1. red lead (Pb3O4) in No. 135, boron at the oxygen position (B_O) (site 1 of 2), sublattice concentration 1/16: AM05 total magnetization of the cell 0.997 μB, maximum atom-resolved spin moment 0.225 μB
2. Ti3PdNi2(110) surface in No. 123, t_film = 7.9 Å: r2SCAN+rVV10 surface energy 2.0 J/m2
3. PtCoO2 in No. 166, tellurium at the platinum position (Te_Pt), sublattice concentration 1/7: r2SCAN meta-GGA substitution energy E_sub 0.7 eV
4. Cs2GeAs2 in No. 72, neutral cesium monovacancy (V_Cs), supercell size: 30 atoms: MS0 calculated largest Eg near the Fermi energy 1.262 eV, calculated occupied-unoccupied gap 0.000 eV